DFT results

crystal & system & functional & result \\
\hline
post-reaction complex of the abstraction TiF$_4$ + SiCl$_3$ → TiF$_3$ + SiCl$_3$F in the gas phase & doublet spin state & ωB97X-D3(BJ) & entropy with respect to the infinitely separated reactants (298 K, 1 bar) -133.5 J/(mol K); overall charge on the first reactant's atoms by Hirshfeld (stockholder) partitioning -0.30 e; total spin population on the atoms of the first reactant 0.99 \\
the product complex of the gas-phase ligand exchange TaI5 + Al(C2H5)3 → Ta(C2H5)I4 + Al(C2H5)2I & singlet & ωB97X-D3(BJ) & entropy with respect to the infinitely separated reactants (298 K, 1 bar) -195.7 J/(mol K); length of the additional I-Al bond between the two reactants 2.64 Å; Mayer bond order of the additional I–Al bond between the two reactants 0.61; overall charge on the first reactant's atoms by Hirshfeld (stockholder) partitioning 0.17 e \\
post-reaction complex of the ligand exchange AlF$_3$ + Zn(C$_2$H$_5$)$_2$ → Al(C$_2$H$_5$)F$_2$ + Zn(C$_2$H$_5$)F in the gas phase & spin-zero state & ωB97X-D3(BJ) & entropy with respect to the infinitely separated reactants (298 K, 1 bar) -159.1 J/(mol K); length of the additional F-Zn bond between the two reactants 2.00 Å; Mayer bond order of the additional F–Zn bond between the two reactants 0.34; overall charge on the first reactant's atoms by Hirshfeld (stockholder) partitioning -0.26 e \\
product-side complex on the gas-phase silylation pathway from AlH(CH$_3$)$_2$ + Si$_2$Cl$_6$ to Al(SiCl$_3$)(CH$_3$)$_2$ + SiHCl$_3$ & spin-zero state & ωB97X-D3(BJ) & entropy with respect to the infinitely separated reactants (298 K, 1 bar) -161.2 J/(mol K); length of the additional Al-Cl bond between the two reactants 2.56 Å; Mayer bond order of the additional Al–Cl bond between the two reactants 0.32; overall charge on the first reactant's atoms by Hirshfeld (stockholder) partitioning -0.03 e \\
reactant complex (RC) for the ligand-exchange reaction RhCl(CO)$_2$ + SiH$_2$I$_2$ → RhI(CO)$_2$ + SiH$_2$ClI in the gas phase & spin-zero state & ωB97X-D3(BJ) & entropy with respect to the infinitely separated reactants (298 K, 1 bar) -178.1 J/(mol K); overall charge on the first reactant's atoms by Hirshfeld (stockholder) partitioning -0.12 e \\
the reactant complex of the gas-phase reaction MoOCl4 + SiH(OSiH3)3 → MoO(Si(OSiH3)3)Cl3 + HCl & singlet; second reactant: a molecular model of a hydride; surface modeled: silica & ωB97X-D3(BJ) & entropy with respect to the infinitely separated reactants (298 K, 1 bar) -192.0 J/(mol K); length of the additional Mo-O bond between the two reactants 2.49 Å; Mayer bond order of the additional Mo–O bond between the two reactants 0.17; overall charge on the first reactant's atoms by Hirshfeld (stockholder) partitioning 0.06 e \\
the reactant complex of the gas-phase insertion InCl3 + SiF2 → In(SiClF2)Cl2 & singlet & ωB97X-D3(BJ) & entropy with respect to the infinitely separated reactants (298 K, 1 bar) -146.6 J/(mol K); length of the additional In-F bond between the two reactants 2.22 Å; Mayer bond order of the additional In–F bond between the two reactants 0.25; overall charge on the first reactant's atoms by Hirshfeld (stockholder) partitioning 0.04 e \\
post-reaction complex of the ligand exchange InCl$_3$ + Si$_2$H$_6$ → InHCl$_2$ + SiH$_3$SiH$_2$Cl in the gas phase & spin-zero state & ωB97X-D3(BJ) & entropy with respect to the infinitely separated reactants (298 K, 1 bar) -143.6 J/(mol K); overall charge on the first reactant's atoms by Hirshfeld (stockholder) partitioning -0.06 e \\